Simulation summary

| Crystal | Case | Functional | Remark | Bulk energy difference ΔE, parent phase minus monoclinic (P21/c) phase [meV per cation] |
|---|---|---|---|---|
| freestanding HfO<sub>2</sub> thin film with (111) surfaces and 2 cation layers derived from the cubic P-43m structure | clean surface | r2SCAN+rVV10 | not checked against measurements | 152.1 |